{"compound": "LaNi2Cu9", "space_group": "I41/amd", "method": "r2SCAN", "n(Cu 3d) per atom summed over filled states": 9.8, "copper 3d band centre (filled states only, Fermi level at zero) [eV]": -3.09}
{"compound": "LaOs4As12", "space_group": "Im-3", "method": "r2SCAN", "n(La 5d) per atom summed over filled states": 2.0, "n(La 4f) per atom summed over filled states": 0.3, "lanthanum 4f band centre (filled states only, Fermi level at zero) [eV]": -1.29, "n(Os 5d) per atom summed over filled states": 7.1, "osmium 5d band centre (filled states only, Fermi level at zero) [eV]": -2.10, "n(As 4s) per atom summed over filled states": 1.6}
{"compound": "monoclinic AgSc(SeO4)2", "space_group": "C2/m", "method": "r2SCAN", "n(O 2p) per atom summed over filled states": 4.9, "occupied O 2p band center relative to the valence band maximum [eV]": -3.72}
{"compound": "orthorhombic ThNp2F11", "space_group": "Ibam", "method": "r2SCAN+U", "n(Th 6d) per atom summed over filled states": 1.1, "thorium 6d band centre (filled states only, Fermi level at zero) [eV]": -6.68, "n(Th 5f) per atom summed over filled states": 0.5, "thorium 5f band centre (filled states only, Fermi level at zero) [eV]": -5.82, "n(Np 6d) per atom summed over filled states": 1.0, "neptunium 6d band centre (filled states only, Fermi level at zero) [eV]": -6.43}
{"compound": "monoclinic La2Ag2Al3", "space_group": "C2/m", "method": "r2SCAN", "n(Al 3p) per atom summed over filled states": 2.3, "aluminum 3p band centre (filled states only, Fermi level at zero) [eV]": -2.42}
{"compound": "cubic Cs2PbBr6", "space_group": "Fm-3m", "method": "r2SCAN+rVV10", "n(Cs 5p) per atom summed over filled states": 6.0, "occupied Cs 5p band center relative to the valence band maximum [eV]": -6.41, "n(Pb 6s) per atom summed over filled states": 1.4, "occupied Pb 6s band center relative to the valence band maximum [eV]": -7.66, "n(Pb 6p) per atom summed over filled states": 1.8, "n(Br 4p) per atom summed over filled states": 5.4}
{"compound": "tetragonal Y5Ru2Bi", "space_group": "I4/mcm", "method": "r2SCAN", "n(Y 4d) per atom summed over filled states": 2.0, "yttrium 4d band centre (filled states only, Fermi level at zero) [eV]": -1.89, "n(Ru 4d) per atom summed over filled states": 7.6, "ruthenium 4d band centre (filled states only, Fermi level at zero) [eV]": -1.86, "n(Bi 6s) per atom summed over filled states": 1.6, "bismuth 6s band centre (filled states only, Fermi level at zero) [eV]": -11.35}
{"compound": "YIrZn", "space_group": "Pnma", "method": "r2SCAN", "n(Y 4d) per atom summed over filled states": 2.2, "yttrium 4d band centre (filled states only, Fermi level at zero) [eV]": -2.79, "n(Ir 5d) per atom summed over filled states": 8.4, "iridium 5d band centre (filled states only, Fermi level at zero) [eV]": -2.42, "n(Zn 3d) per atom summed over filled states": 9.9, "zinc 3d band centre (filled states only, Fermi level at zero) [eV]": -7.27}
{"compound": "Sr2BiTe", "space_group": "Cmcm", "method": "r2SCAN+rVV10", "n(Bi 6s) per atom summed over filled states": 1.8, "bismuth 6s band centre (filled states only, Fermi level at zero) [eV]": -10.49, "n(Bi 6p) per atom summed over filled states": 4.3, "bismuth 6p band centre (filled states only, Fermi level at zero) [eV]": -1.83, "n(Te 5s) per atom summed over filled states": 1.8, "tellurium 5s band centre (filled states only, Fermi level at zero) [eV]": -11.13}
{"compound": "tetragonal Sc3Au5", "space_group": "P4/mmm", "method": "r2SCAN", "n(Sc 3d) per atom summed over filled states": 1.9, "scandium 3d band centre (filled states only, Fermi level at zero) [eV]": -2.57, "n(Au 5d) per atom summed over filled states": 9.6, "gold 5d band centre (filled states only, Fermi level at zero) [eV]": -4.99}
{"compound": "monoclinic Cs4AgAuAs2", "space_group": "C2/m", "method": "r2SCAN+rVV10", "n(Cs 5p) per atom summed over filled states": 6.0, "occupied Cs 5p band center relative to the valence band maximum [eV]": -9.86, "n(Ag 4d) per atom summed over filled states": 9.8, "occupied Ag 4d band center relative to the valence band maximum [eV]": -4.23, "n(Au 5d) per atom summed over filled states": 9.7, "occupied Au 5d band center relative to the valence band maximum [eV]": -3.79}
{"compound": "tetragonal ScTiPt2Cu2Al2", "space_group": "P-4m2", "method": "r2SCAN", "n(Cu 3d) per atom summed over filled states": 9.7, "copper 3d band centre (filled states only, Fermi level at zero) [eV]": -3.36, "n(Al 3p) per atom summed over filled states": 2.7, "aluminum 3p band centre (filled states only, Fermi level at zero) [eV]": -3.57}
{"compound": "Tl2InSe3", "space_group": "C2/c", "method": "r2SCAN+rVV10", "n(Se 4p) per atom summed over filled states": 4.4, "selenium 4p band centre (filled states only, Fermi level at zero) [eV]": -2.57}
{"compound": "C18H38Cl4CrO4Zn2", "space_group": "P-1", "method": "r2SCAN+rVV10", "n(C 2p) per atom summed over filled states": 2.9, "occupied C 2p band center relative to the valence band maximum [eV]": -6.57, "n(O 2p) per atom summed over filled states": 4.3, "occupied O 2p band center relative to the valence band maximum [eV]": -6.46, "n(Cl 3p) per atom summed over filled states": 5.6, "occupied Cl 3p band center relative to the valence band maximum [eV]": -4.13}
{"compound": "monoclinic Nd2ScCrO6", "space_group": "P2_1/c", "method": "r2SCAN+U", "n(Nd 5d) per atom summed over filled states": 1.2, "occupied Nd 5d band center relative to the valence band maximum [eV]": -3.43, "n(Sc 3d) per atom summed over filled states": 1.2, "occupied Sc 3d band center relative to the valence band maximum [eV]": -3.47, "n(Cr 3d) per atom summed over filled states": 4.1, "occupied Cr 3d band center relative to the valence band maximum [eV]": -2.08}
{"compound": "cubic Ir2ZnIn", "space_group": "Fm-3m", "method": "r2SCAN", "n(In 5p) per atom summed over filled states": 2.4, "indium 5p band centre (filled states only, Fermi level at zero) [eV]": -4.35}